Simulation summary

* Ta2Al3Sn in Fmmm: DFT (PBEsol) (remark: doubtful: the cell and its end members may not have kept one structure) energy of mixing ΔE_mix (reference states: TaSn2 and TaAl2, both in space group I4/mcm) -12.63 meV/atom